At the r²SCAN level, Ti2TaNbRu4 (space group P4/mmm) (+2% uniaxial strain along [110]) shows a strain energy per atom of 3.365 meV/atom and a uniaxial stress (+ tensile, − compressive) of 3.161 GPa.

At the GGA-PBE level, ordered Mg0.75Cd0.25O (space group Pm-3m) ((111) biaxial strain, ε = -1%) shows a strain energy per atom of 2.270 meV/atom and an average in-plane stress (tensile positive) of -3.179 GPa.

At the PET-MAD-S 1.6+D3(BJ) (machine-learned potential) level, ZrTiO4 (space group Cmmm) (+0.75% uniaxial strain along [001]) shows a strain energy per atom of 0.668 meV/atom and a uniaxial stress (+ tensile, − compressive) of 2.571 GPa.

According to PET-OMat-S (machine-learned potential), InGaAsSb (space group Pmm2) (+0.75% biaxial strain in the (010) plane) has a strain energy per atom of 0.940 meV/atom and an average in-plane stress (tensile positive) of 0.676 GPa.

According to DFT-LDA, tausonite (SrTiO3) (+0.5% uniaxial deformation along [111]) has a strain energy per atom of 0.260 meV/atom and a uniaxial stress (+ tensile, − compressive) of 1.480 GPa.

According to SevenNet-l3i5 (machine-learned potential), ordered AlP0.5As0.5 (space group R3m) ((0001) biaxial strain, ε = -2%) has a strain energy per atom of 9.314 meV/atom and an average in-plane stress (tensile positive) of -3.494 GPa.

At the PET-OMat-S (machine-learned potential) level, TiV2NbO8 (space group Cmm2) (+2.25% shear strain between [001] and [100]) shows a strain energy per atom of 1.486 meV/atom and a shear stress of 1.973 GPa.

At the MEAM (force field) level, Co2Pd (space group Immm) (under biaxial strain of +3% in the (001) plane, other dimensions fixed) shows a strain energy per atom of 37.40 meV/atom and an average in-plane stress (tensile positive) of 14.83 GPa.